Simulation summary

We ran PBEsol on CoAgPtNiAl4 (Pmm2, no. 25) (2:2 superlattice) and found that its average bond length from Ag to its 14 closest atoms is 2.860 Å.